LDA predicts that HfSiC2 in P-4m2 (-3% [100] uniaxial strain) has a ΔE vs. the undeformed cell of 10.74 meV atom⁻¹ and a tension-positive uniaxial stress of -9.318 GPa. rigid-ion Morse (force field) gives ZnMgO2 in R3m (-0.75% isotropic strain within the (0001) plane) a ΔE vs. the undeformed cell of 0.988 meV atom⁻¹ and an average of the two in-plane principal stresses (tension taken as positive) of -1.794 GPa. LDA predicts that delafossite CuGaO2 in R-3m (-1% biaxial strain in the (0001) plane) has a ΔE vs. the undeformed cell of 3.130 meV atom⁻¹. PBEsol+SOC gives Al2AsSb in P-4m2 (+2% (001) biaxial strain, out-of-plane dimension fixed) a ΔE vs. the undeformed cell of 8.420 meV atom⁻¹ and an average of the two in-plane principal stresses (tension taken as positive) of 2.532 GPa. PET-OMAD-S+D3(BJ) (machine-learned potential) predicts that wurtzite ZnO in P63mc (+2% uniaxial strain along [0001]) has a ΔE vs. the undeformed cell of 1.974 meV atom⁻¹ and a tension-positive uniaxial stress of 2.799 GPa. PET-OMat-S (machine-learned potential) gives zinc-blende SiGe in F-43m (-2.4% biaxial strain in the (001) plane, other dimensions held) a ΔE vs. the undeformed cell of 14.35 meV atom⁻¹ and an average of the two in-plane principal stresses (tension taken as positive) of -4.556 GPa. PET-OMat-S (machine-learned potential) gives cubic aluminum arsenide (-1% [111] uniaxial strain) a ΔE vs. the undeformed cell of 0.887 meV atom⁻¹ and a tension-positive uniaxial stress of -1.218 GPa. AM05 gives B3N2P in I-4m2 (-2% isotropic strain within the (100) plane) a ΔE vs. the undeformed cell of 14.17 meV atom⁻¹ and an average of the two in-plane principal stresses (tension taken as positive) of -15.11 GPa. AM05 gives hexagonal LiO in P63/mmc (+1.5% biaxial strain in the (11-20) plane) a ΔE vs. the undeformed cell of 1.643 meV atom⁻¹ and an average of the two in-plane principal stresses (tension taken as positive) of 2.244 GPa. PET-MAD-S 1.6 (machine-learned potential) predicts that In2AlN3 in P-3m1 (-1.2% uniaxial strain along [0001]) has a ΔE vs. the undeformed cell of 2.113 meV atom⁻¹ and a tension-positive uniaxial stress of -5.053 GPa. SevenNet-l3i5 (machine-learned potential) gives CdNi3N in Pm-3m (+1% isotropic strain within the (001) plane) a ΔE vs. the undeformed cell of 1.435 meV atom⁻¹ and an average of the two in-plane principal stresses (tension taken as positive) of 2.044 GPa. GFN1-xTB (tight binding) predicts that GeSi3 in P-4m2 (+3.6% isotropic strain within the (110) plane) has a ΔE vs. the undeformed cell of 21.04 meV atom⁻¹ and an average of the two in-plane principal stresses (tension taken as positive) of 3.937 GPa. r²SCAN predicts that cesium peroxide in Immm (+1.2% isotropic strain within the (001) plane) has a ΔE vs. the undeformed cell of 0.899 meV atom⁻¹ and an average of the two in-plane principal stresses (tension taken as positive) of 0.593 GPa. WC predicts that L12 MgAg3 in Pm-3m (-2.4% biaxial strain in the (001) plane) (remark: doubtful) has a ΔE vs. the undeformed cell of 3.732 meV atom⁻¹. LDA predicts that ZnMgSSe in P3m1 (-1.5% isotropic strain within the (0001) plane) has a ΔE vs. the undeformed cell of 3.679 meV atom⁻¹ and an average of the two in-plane principal stresses (tension taken as positive) of -1.789 GPa. MACE-MPA-0 (machine-learned potential) gives beta-lithium antimonide (-1.6% [110] uniaxial strain) a ΔE vs. the undeformed cell of 0.935 meV atom⁻¹ and a tension-positive uniaxial stress of -1.061 GPa. MEAM (force field) gives rock-salt niobium carbide in Fm-3m (+1.2% [110] uniaxial strain) a ΔE vs. the undeformed cell of 2.277 meV atom⁻¹ and a tension-positive uniaxial stress of 5.117 GPa. PBE+D3 gives CuAu-ordered AlGaN2 (+1% (001) biaxial strain, out-of-plane dimension fixed) a ΔE vs. the undeformed cell of 2.577 meV atom⁻¹ and an average of the two in-plane principal stresses (tension taken as positive) of 4.098 GPa. PBEsol gives ZnKSb in P-6m2 (+1.5% isotropic strain within the (0001) plane) a ΔE vs. the undeformed cell of 4.598 meV atom⁻¹ and an average of the two in-plane principal stresses (tension taken as positive) of 1.609 GPa. AM05 predicts that cesium auride in Pm-3m (+2.4% (110) biaxial strain, out-of-plane dimension fixed) has a ΔE vs. the undeformed cell of 4.354 meV atom⁻¹ and an average of the two in-plane principal stresses (tension taken as positive) of 0.720 GPa. rigid-ion Morse (force field) predicts that rutile tin dioxide in P4_2/mnm (+1.5% isotropic strain within the (001) plane) has a ΔE vs. the undeformed cell of 6.707 meV atom⁻¹ and an average of the two in-plane principal stresses (tension taken as positive) of 5.828 GPa. r2SCAN+D3(BJ) gives AlBNP in R3m (under +4.5% shear between [1-100] and [0001]) a ΔE vs. the undeformed cell of 6.453 meV atom⁻¹ and a shearing stress of 3.990 GPa. PW91 predicts that GaInP2 in P3m1 (+1.2% [0001] uniaxial strain) has a ΔE vs. the undeformed cell of 1.322 meV atom⁻¹ and a tension-positive uniaxial stress of 1.586 GPa. GFN1-xTB (tight binding) predicts that GaInN2 in P3m1 (-2% isotropic strain within the (0001) plane) has a ΔE vs. the undeformed cell of 6.085 meV atom⁻¹ and an average of the two in-plane principal stresses (tension taken as positive) of -3.387 GPa.